Computed values

At the r2SCAN level, Zr2Au6In (space group C2/m) shows a distance between nearest gold atoms of 2.86 Å, a NN Au–In separation of 2.89 Å and a NN Zr–Au separation of 2.90 Å.

According to r2SCAN, MoSi (space group Cmcm) has a σ_abs/V for a small spherical nanoparticle in water at λ = 400–700 nm of 11 μm²/μm³ and a σ_abs/V for a small spherical nanoparticle in water at λ = 700–1350 nm of 4.7 μm²/μm³.